First-principles data

When double perovskite LiSm2OsO6 is calculated with r²SCAN, the highest spin magnetic moment μ_spin in any atom-centred sphere with 4f moments left out is 1.34 Bohr magnetons and the altermagnetic stabilisation energy, min E_other − min EAM is -1.0 meV per magnetic atom.
When orthorhombic PtSnO4 (Cmmm) is calculated with r²SCAN, the calculated energy band gap is 0.16 eV.
When orthorhombic La2AgAlSe5 (Cmc21) is calculated with r²SCAN+rVV10, the average electron effective mass is 1.10 m_0.
We ran r²SCAN on orthorhombic SrNiZrS3 (Cmcm) and found that its single-crystal elastic constant C44 is 15.6 GPa, its single-crystal elastic constant C55 is 40.3 GPa and its single-crystal elastic constant C66 is 54.1 GPa.
We ran r²SCAN on PdAuZnGa (F-43m) and found that its palladium 4d occupation number per atom is 9.5, its normalized first moment of the occupied Pd 4d projected density of states about EF is -3.34 eV, its gold 5d occupation number per atom is 9.6, its normalized first moment of the occupied Au 5d projected density of states about EF is -5.53 eV, its zinc 3d occupation number per atom is 10 and its normalized first moment of the occupied Zn 3d projected density of states about EF is -7.92 eV.
We ran r²SCAN+rVV10 on orthorhombic HfNiBi (Pmma) and found that its dNN(Ni–Ni) is 2.45 angstrom, its nearest-neighbour bond length d(Hf–Ni) is 2.64 angstrom and its nearest-neighbour bond length d(Ni–Bi) is 2.70 angstrom.
We ran r²SCAN+rVV10 on tetragonal Sr2ScO3I (P4/nmm) and found that its E(VB) − E(VB−1) is 0.00 eV.
We ran r²SCAN on hexagonal Hf4C2AsP (P-6m2) and found that its ΔEf is -1.17 eV per atom.
When Ir2Zn3 (C2/m) is calculated with r²SCAN, the calculated energy band gap is 0.00 eV.
We ran r²SCAN on tetragonal Ti5Nb2Au (I4/mmm) (remark: metallic, and in good metals electrons carry most of the heat) and found that its Pugh's ductility index (B/G) is 3.59, its longitudinal sound velocity vL is 4.93 km s⁻¹, its vt is 2.22 km s⁻¹, its mean sound velocity vm is 2.51 km s⁻¹, its Debye temperature θD is 290 K and its lower limit of lattice thermal conductivity is 0.79 W m⁻¹ K⁻¹.
We ran r²SCAN+rVV10 on trigonal BaTaSbS6 (P312) and found that its modulus of rigidity (G) is 12.3 GPa, its Young modulus is 33.8 GPa, its Poisson's coefficient ν is 0.37, its density ρ is 4.31 g cm⁻³, its bulk modulus under hydrostatic loading is 39.2 GPa and its universal anisotropy factor AU is 7.1.
We ran r²SCAN on monoclinic Sr3InGe3 (C2/m) and found that its mean atoms-in-molecules (AIM) charge on Sr is 1.32 e, its mean atoms-in-molecules (AIM) charge on In is -0.14 e and its mean atoms-in-molecules (AIM) charge on Ge is -1.27 e.